First-principles data

formula, symmetry, functional, bulk modulus B [GPa]
Tm3Sb, "P4_2/n, tetragonal", r2SCAN, 64